Computed values

With r2SCAN+U, we obtain for ScV2O6 [Cm, No. 8] a mean Bader basin volume V_Bader of Sc of 8.9 Å^3, a mean Bader basin volume V_Bader of V of 6.7 Å^3 and a mean Bader basin volume V_Bader of O of 13.1 Å^3. Calculations on YbPt2Si2 [I4/mmm, No. 139] with r2SCAN yield a nearest-neighbour Si–Si distance of 2.35 Å, a minimum platinum–silicon bond distance d_min of 2.45 Å and a minimum ytterbium–silicon bond distance d_min of 3.18 Å. Calculations on Ni2CuSn [Pmmn, No. 59] with r2SCAN yield a density of states at the Fermi level of 0.51 per eV per atom. Calculations on C9H10ClF2NPd [P-1] with r2SCAN+rVV10 yield an energy offset between the first and second valence bands of 0.01 eV. With r2SCAN, we obtain for HfTi2TaN4 [P2/m, No. 10] an elastic constant C11 of 520 GPa, an elastic constant C12 of 173 GPa, an elastic constant C13 of 203 GPa, an elastic constant C22 of 512 GPa, an elastic constant C23 of 197 GPa and an elastic constant C33 of 481 GPa. Calculations on KMnCl3 [Pnma, No. 62] with r2SCAN+U yield a hydrostatic pressure coefficient of the energy gap of -81.7 meV/GPa, a calculated band gap volume deformation potential of 1.99 eV, a calculated change in the smallest direct energy gap per unit volumetric strain of 1.68 eV, a volume scaling exponent of the magnetic moment of 0.01 and a bulk modulus −V(∂P/∂V) of 24.3 GPa. With r2SCAN, we obtain for La3IrAu [Pnma, No. 62] a mean Bader basin volume V_Bader of La of 25.9 Å^3, a mean Bader basin volume V_Bader of Ir of 33.3 Å^3 and a mean Bader basin volume V_Bader of Au of 37.5 Å^3. With r2SCAN+rVV10, we obtain for C14H24Cu2O18 [P-1, No. 2] an elastic constant C11 of 35.9 GPa, an elastic constant C12 of 12.4 GPa, an elastic constant C13 of 10.6 GPa, an elastic constant C22 of 34.3 GPa, an elastic constant C23 of 17.4 GPa and an elastic constant C33 of 68.3 GPa. Calculations on MoSn2 [I4/mcm] with r2SCAN yield an elastic constant C11 of 242 GPa, an elastic constant C12 of 57.4 GPa, an elastic constant C13 of 72.0 GPa, an elastic constant C33 of 259 GPa, an elastic constant C44 of 78.1 GPa and an elastic constant C66 of 83.9 GPa. With r2SCAN+U, we obtain for Ac2CoFeO6 [P4/mmm, No. 123] an E above hull of 8 meV atom⁻¹, a density of 9.13 g/cm^3 and a formation energy with SOC of -2.692 eV per atom. Calculations on Zr4AuInN2 [P-6m2] with r2SCAN yield a spectral width of the indefinite-permittivity range of 0.00 eV and a mean imaginary dielectric constant ε₂ due to interband transitions at wavelengths of 800 to 2500 nm of 34. With r2SCAN, we obtain for HfIrCu4 [F-43m, No. 216] a mean Bader effective charge Q_B of Hf of 1.78 e, a mean Bader effective charge Q_B of Ir of -1.14 e and a mean Bader effective charge Q_B of Cu of -0.16 e. Calculations on TiTaCu2Ge4 [P4mm] with r2SCAN yield an E_form of -0.3 eV per atom. With r2SCAN shifted to the HSE06 gap, we obtain for NaCdVO4 [Cmcm] a refractive index along the a axis at 589 nm of 1.97, an index of refraction along b at a wavelength of 589 nm of 2.01 and a n (E ∥ c, λ = 589 nm) of 1.99. With r2SCAN, we obtain for Lu(CH3ON)2(HCO2)3 [C2, No. 5] a hole effective mass at 14° from the normal to the ab plane of 2.0 mₑ, a hole effective mass along the b axis of 6.3 mₑ and a hole effective mass at 14° from the a axis of 9.9 mₑ. Calculations on Ta2Rh2GaSb [I-42d] with r2SCAN with spin–orbit coupling yield a spin splitting ΔE_VB of 10 meV, a valence-band spin-splitting constant of 0.23 eV Å, a conduction-electron spin splitting of 0.00 meV and a conduction-band spin-splitting coefficient α of 0.10 eV Å. With r2SCAN, we obtain for NiZnSi [P4/nmm, No. 129] an ε_2^inter(0.5 eV) of 39, an ε_2^inter(0.75 eV) of 32, an ε_2^inter(1 eV) of 25, an ε_2^inter(1.25 eV) of 15, an ε_2^inter(1.5 eV) of 12 and an ε_2^inter(2 eV) of 11. With r2SCAN with spin–orbit coupling, we obtain for C6H7N3OS [P-1] a spin splitting ΔE_VB of 0.00 meV, a valence-band spin-splitting constant of 0.00 eV Å, a conduction-electron spin splitting of 0.00 meV and a conduction-band spin-splitting coefficient α of 0.00 eV Å. Calculations on AgHf4S8 [F-43m] with r2SCAN yield an elastic constant C11 of 88.1 GPa, an elastic constant C12 of 53.7 GPa and an elastic constant C44 of 34.8 GPa. With r2SCAN, we obtain for K3Ca2PdO6 [C2/m, No. 12] a ρλ along the worst axis of 72.7 ×10⁻¹⁶ Ω m² and a spin polarization of the current of -100 %. Calculations on YPd5Ag2 [I4/mmm, No. 139] with r2SCAN yield a mean imaginary dielectric constant ε₂ due to interband transitions at wavelengths of 800 to 2500 nm of 35. With r2SCAN+rVV10, we obtain for Cr3Se4 [P-3m1, No. 164] a volume per atom of 20 A^3/atom. With r2SCAN, we obtain for YGaAl2 [Cmcm] an intraband plasma frequency of 4.45 eV, an RMS Fermi velocity of 5.12 ×10⁵ m/s, an interconnect figure of merit ρλ of 13.7 ×10⁻¹⁶ Ω m², a minimum plasma frequency of 4.04 eV, a ħω_p (max) of 4.75 eV and a ρ × λ (best axis) of 12.2 ×10⁻¹⁶ Ω m². With r2SCAN+rVV10, we obtain for Cs2CuICl6 [I4/mmm, No. 139] a magnitude of e²qQ/h at the Cu site of 49.0 MHz, a highest Cu NQR frequency of 24.5 MHz, a principal EFG component V_zz at the I site of 149 ×10²¹ V/m², an I-site field-gradient asymmetry parameter of 0.00, a magnitude of e²qQ/h at the I site of 2485 MHz and a highest I NQR frequency of 746 MHz.